Calculated properties

| compound | symmetry | functional | result |
|---|---|---|---|
| GeIrMnRh | P4/nmm, #129 | r²SCAN | formation enthalpy -0.46 eV per atom |
| Ba3CoFe2O9 | R-3m, #166 | r²SCAN | largest atomic magnetic moment 2.92 Bohr magnetons; saturation magnetization 0.43 T; Fermi-level spin polarization magnitude 100 %; energy by which FM order is favored over the best competing order 46.5 meV per magnetic atom |